| compound | space group | method | calculated E_g (direct) [eV] | calculated energy gap including spin-orbit interaction [eV] |
|---|---|---|---|---|
| CaSn2Te3 | P4/mmm | HSE | 0.47 | 0.21 |